At the r2SCAN meta-GGA level, Br substituting for Te in wurtzite MgTe (P63mc) (1 in 18) shows a cell length a of 4.574 Å, a c-axis length of 7.453 Å, a mean dopant-site bond length (CN = 4) of 2.812 Å and a relative change in volume per atom of 0.088 %.
At the r2SCAN meta-GGA level, Ag replacing Mg in intermetallic MgSc₃Ru₂ (P4/mmm) (11.1% Ag doping) shows a cell length a of 3.234 Å, a c-axis length of 10.74 Å, a mean dopant-site bond length (CN = 12) of 3.200 Å and a relative change in volume per atom of -0.974 %.
At the r2SCAN meta-GGA level, AgGeAsO₅ (C2/c) shows a cell length a of 6.707 Å, a lattice parameter b of 8.810 Å and a c-axis length of 6.830 Å.
At the r2SCAN meta-GGA level, ScBi₂AlO₆ (scandium bismuth aluminum oxide) (P2₁/c) shows a cell length a of 5.446 Å, a lattice parameter b of 5.612 Å and a c-axis length of 9.507 Å.
According to r2SCAN meta-GGA, S substituting for O in BaCu2O4 (I41/a) (1 in 16) has a cell length a of 6.360 Å, a c-axis length of 9.582 Å, a mean dopant-site bond length (CN = 2) of 2.126 Å and a relative change in volume per atom of 3.801 %.
At the r2SCAN meta-GGA level, ordered Ta₀.₂₅Nb₀.₇₅N (Amm2) shows a cell length a of 2.950 Å, a lattice parameter b of 5.759 Å and a c-axis length of 10.21 Å.
At the r2SCAN meta-GGA level, Si replacing Sn in MgAg₂SnTe₄ (magnesium silver tin telluride) (I-4) (1/5 substitution) shows a cell length a of 6.467 Å, a c-axis length of 12.68 Å, a mean dopant-site bond length (CN = 4) of 2.546 Å and a relative change in volume per atom of -1.457 %.
At the r2SCAN meta-GGA level, Cd replacing Al in Cs₂LiAlCl₆ (cesium lithium aluminum chloride) (Fm-3m) (1/4 substitution) shows a cell length a of 10.17 Å, a mean dopant-site bond length (CN = 6) of 2.652 Å and a relative change in volume per atom of 2.670 %.
According to r2SCAN meta-GGA, Hf replacing Ta in intermetallic TaNbCo₃Cu (R3m) (1/4 substitution) has a cell length a of 4.805 Å, a c-axis length of 11.46 Å, a mean dopant-site bond length (CN = 16) of 2.847 Å and a relative change in volume per atom of 0.795 %.
According to r2SCAN meta-GGA, Si replacing In in BeInAlSe₄ (beryllium indium aluminum selenide) (I-4) (1/8 substitution) has a cell length a of 5.621 Å, a c-axis length of 10.69 Å, a mean dopant-site bond length (CN = 4) of 2.360 Å and a relative change in volume per atom of -0.537 %.
At the r2SCAN meta-GGA level, Mg2RhAl3 (P63/mmc) shows a cell length a of 5.246 Å and a c-axis length of 8.398 Å.
At the r2SCAN meta-GGA level, Nb substituting for Zr in ZrTiMo2C4 (P-1) (1 in 4) shows a cell length a of 3.101 Å, a lattice parameter b of 5.413 Å, a c-axis length of 5.447 Å, a mean dopant-site bond length (CN = 6) of 2.224 Å and a relative change in volume per atom of -0.915 %.
According to r2SCAN meta-GGA, CsMnTe2 (P-1) has a cell length a of 3.964 Å, a lattice parameter b of 7.373 Å and a c-axis length of 10.64 Å.
According to r2SCAN+D3(BJ), SbAsTe₃ (Pnma) has a cell length a of 10.24 Å, a lattice parameter b of 4.131 Å and a c-axis length of 14.88 Å.
At the DFT (PBEsol) level, Be substituting for Fe (next to 4 Al and 4 Fe) in Fe3Al (Fm-3m) (1 in 24) shows a cell length a of 5.649 Å, a mean dopant-site bond length (CN = 8) of 2.441 Å and a relative change in volume per atom of -0.677 %.
According to r2SCAN meta-GGA, vanadium replacing Te in a sheet of Ti₂TeSe₆ (1/5 substitution) has a cell length a of 3.674 Å, a lattice parameter b of 19.27 Å, a z_max − z_min of the atomic positions of 3.181 Å, a mean dopant-site bond length (CN = 6) of 2.551 Å and an areal strain based on area per atom of -1.852 %.
According to r2SCAN meta-GGA, Nb substituting for Ta in Ta2Pd (Fmmm) (1 in 18) has a cell length a of 3.626 Å, a lattice parameter b of 4.295 Å, a c-axis length of 12.89 Å, a mean dopant-site bond length (CN = 12) of 2.900 Å and a relative change in volume per atom of 0.013 %.
According to r2SCAN meta-GGA, ordered Ca₄Sb₂.₅P₀.₅ (I-4) has a cell length a of 9.327 Å and a c-axis length of 9.445 Å.
At the r2SCAN meta-GGA level, P replacing Se (site 1 of 2) in FrCrSe₂ (francium chromium selenide) (R3m) (1/14 substitution) shows a cell length a of 3.916 Å, a c-axis length of 24.50 Å, a mean dopant-site bond length (CN = 3) of 2.436 Å and a relative change in volume per atom of -0.502 %.
According to r2SCAN meta-GGA, FeCoNiB₃ (iron cobalt nickel boride) (Cm) has a cell length a of 7.261 Å, a lattice parameter b of 2.898 Å and a c-axis length of 8.920 Å.
At the r2SCAN meta-GGA level, NiCu15 (P-6m2) shows a cell length a of 5.041 Å and a c-axis length of 8.273 Å.
At the r2SCAN meta-GGA level, PtNi3Si5 (P3m1) shows a cell length a of 3.744 Å and a c-axis length of 9.892 Å.
At the DFT (PBEsol) level, a sheet of TaMo₃ReS₁₀ (tantalum molybdenum rhenium sulfide) shows a cell length a of 3.162 Å, a lattice parameter b of 13.72 Å and a z_max − z_min of the atomic positions of 3.178 Å.
In the lab, CdSe (P63mc) shows a density of 5.74 g/cm³ (300 K). According to HSE06 hybrid DFT, CdSe (cadmium selenide) (Pmmn) has a cell length a of 4.366 Å, a lattice parameter b of 13.42 Å, a c-axis length of 6.492 Å, a density ρ of 5.013 g/cm³, an average nearest-neighbor distance ⟨d_NN⟩ of 2.646 Å and a shortest nearest-neighbor distance of 2.635 Å.